Simulation summary

Crystal  Symmetry  Case  expt.  Theory  Remark  Result
ordered Mg0.375Zn0.625O  Amm2, orthorhombic  Ni at the Zn position (NiZn) (site 1 of 3), with 20% nickel  -  DFT (LDA)  -  lattice constant a 3.206 Å; lattice parameter b 12.81 Å; c lattice constant 8.844 Å; average distance from the impurity site to the 4 nearest atoms 1.918 Å; relative variation of the volume per atom -0.914 %
Te2GeO6  P2_1/c, monoclinic  (010) slab, slab thickness = 13.8 Å  -  PBE+D3  doubtful: it includes the strain energy of another functional's geometry  specific surface energy 0.98 J m-2
ordered Sn0.5Si0.5O2  Cmmm, orthorhombic  (010) slab, slab thickness = 6.5 Å  -  DFT (r2SCAN)  -  electron affinity χ 5.48 eV
ordered Hf0.5Zr0.5S2  P-3m1, trigonal  As at the S position (AsS) (next to 3 Hf), doped at 1 in 16, biaxially strained by +1.5% in the (0001) plane  -  DFT (LDA)  doubtful: it includes the strain energy of another functional's geometry  energy of substitution 2.75 eV
InGaAsBi  R3m, rhombohedral  neutral Ga vacancy (VGa), supercell size: 28 atoms, reference: pure elements  -  DFT (LDA)  doubtful: it includes the strain energy of another functional's geometry  formation energy E_f 2.01 eV
ordered In0.5Ga0.5Bi  P3m1, trigonal  -  -  DFT-PBE  -  density of electronic states g(E) within roughly 0.2 eV on either side of the Fermi level 0.073 states/eV per atom
θ-aluminum(III) oxide  -  (100) slab, slab thickness = 5.8 Å  Al2O3 (phase not stated): electron affinity 1.35 eV  DFT-PBEsol  -  electron affinity χ 2.87 eV
orthorhombic platinum monosilicide  -  -  -  DFT-PBE  -  density of electronic states g(E) within roughly 0.4 eV on either side of the Fermi level 0.239 states/eV per atom
platinum ditelluride  P-3m1, trigonal  (10-10) slab, slab thickness = 7.0 Å  -  DFT-PBEsol  -  specific surface energy 0.54 J m-2
MoW2Si6  Fmmm, orthorhombic  (100) slab, slab thickness = 9.1 Å  -  DFT (r2SCAN)  -  work function 4.30 eV
AlInCTe  R3m, rhombohedral  (11-20) slab, slab thickness = 7.2 Å  -  DFT-PBEsol  -  calculated band gap Eg 0.43 eV
cobaltous fluoride  P4_2/mnm, tetragonal  (100) slab, slab thickness = 11.5 Å  -  DFT-PBEsol  -  electron affinity χ 5.76 eV